Computed values

Task: estimate the PBE result for a (010)-oriented surface of Ta2O5 in Cmmm (19.5 Å thin film).
Answer: ionization potential 5.58 eV

Q: What does PW91 give for N replacing O in LiNbO2 in Cmcm (25% N-doped, under -1% (11-20) epitaxial strain)?
A: The calculated gap between filled and empty levels is 0.000 eV.

Q: What does PBE+D3(BJ) give for a (10-10)-oriented surface of ordered Mg0.5Zn0.5Se in P6_3mc (7.2 Å thin film)?
A: The electron affinity is 3.98 eV.

Q: What does HSE06 give for Pt3SSe5 in P31m (remark: doubtful: the step to a band edge, which was taken from another method's bands, may not hold here)?
A: The calculated band gap is 0.00 eV.

Task: estimate the PBE+D3(BJ) result for an ultrathin sheet of ordered Zr0.5Ti0.5Se0.5S2.5 in Pm (2-layer).
Answer: mean distance to the nearest neighbour 2.343 Å, height between the outermost atoms 15.02 Å and mean spacing of the layers 8.968 Å

Task: estimate the r2SCAN result for a (101)-oriented surface of PtMn in P4/mmm (8.9 Å thin film) (remark: not the ground state).
Answer: surface energy 1.51 J/m²

Q: What does revTPSS give for a (11-20)-oriented surface of ordered AlAs0.5Sb0.5 in R3m (6.2 Å thin film) (remark: doubtful: it includes the strain energy of another functional's geometry)?
A: The surface energy is 0.63 J/m².

Q: What does PBE give for the (010) surface of HfTiO4 in P21/m (3.6 Å film)?
A: The mean distance to the nearest neighbour is 1.875 Å, the distance between the film's outermost nuclei is 2.582 Å and the shortest distance between two atoms is 1.807 Å.

Q: What does SevenNet-l3i5 (machine-learned potential) give for a neutral Se vacancy defect in B1 PbSe (Pb-rich limit, 32-atom supercell)?
A: The formation energy is 0.82 eV.

Task: estimate the LDA result for a (010)-oriented surface of TiIrO4 in Cmmm (9.8 Å thin film) (remark: doubtful: it includes the strain energy of another functional's geometry).
Answer: surface energy 1.30 J/m²

Task: estimate the LDA result for the (100) surface of V3B2 in P4/mbm (11.5 Å film).
Answer: density of states within about 0.2 eV of the Fermi level 0.644 states/eV per atom

Task: estimate the vdW-DF2 result for an ultrathin sheet of CoCrCl6.
Answer: net magnetic moment 0.38 μB per atom

Task: estimate the r2SCAN result for Sb replacing Si in Si2N2O in Cmc2_1 (substitution level 1/12) (remark: doubtful: it includes the strain energy of another functional's geometry).
Answer: substitution energy 6.49 eV

Task: estimate the r2SCAN result for a neutral Sc vacancy defect in Sc3Al2GaN6 in R3 (supercell size: 24 atoms).
Answer: mean outward shift of the defect site's first shell of neighbours 0.021 Å and largest shift of a host atom 0.161 Å

Q: What does PBEsol give for Fe substituting for Os in A15 Mo3Os in Pm-3n (1 in 8)?
A: The substitution energy is 0.26 eV.

Q: What does PBE give for CrWB2 in Amm2?
A: The calculated band gap is 0.00 eV.